[PBEsol (partly with r2SCAN force constants) + T-matrix and Boltzmann transport] α-Ga2O3 (R-3c), F at the O position, charge +1, no free-carrier scattering, 1e20 defects/cm³, averaged over directions (remark: the same calculation in r2SCAN missed its lab check on dopants that give free carriers; the defect's scattering is probably a little low): κ_L (300 K, defect IFC perturbation only) = 14.8 W m-1 K-1